Calculated properties

1. CaSnO3/KxAg1−xTaO3 (x = 0.5) interface, (001) orientation, at the in-plane lattice constant of KTa0.25Nb0.75O3: a dielectric-dependent hybrid+SOC valence-band edge of CaSnO3 above that of K0.5Ag0.5TaO3 -0.859 eV, calculated band gap E_g of CaSnO3 4.801 eV, calculated band gap E_g of K0.5Ag0.5TaO3 3.577 eV
2. InAs0.5P0.3125Sb0.1875/In0.1875Ga0.8125P0.25Sb0.75 on InAs(001): HSE06+SOC valence-band edge of InAs0.5P0.3125Sb0.1875 above that of In0.1875Ga0.8125P0.25Sb0.75 -0.370 eV, calculated band gap E_g of InAs0.5P0.3125Sb0.1875 0.352 eV
3. KxNa1−xNbO3 (x = 0.5)/LaAlxSc1−xO3 (x = 0.5) interface, (001) orientation, at the in-plane lattice constant of K0.5Na0.5NbO3: a dielectric-dependent hybrid+SOC valence-band edge of K0.5Na0.5NbO3 above that of LaAl0.5Sc0.5O3 0.100 eV, calculated band gap E_g of K0.5Na0.5NbO3 3.067 eV, calculated band gap E_g of LaAl0.5Sc0.5O3 6.347 eV
4. LaScO3/LaAlxSc1−xO3 (x = 0.25) interface, (001) orientation, at the in-plane lattice constant of LaAl0.25Sc0.75O3: a dielectric-dependent hybrid+SOC valence-band edge of LaScO3 above that of LaAl0.25Sc0.75O3 -0.019 eV, calculated band gap E_g of LaScO3 6.201 eV, calculated band gap E_g of LaAl0.25Sc0.75O3 6.285 eV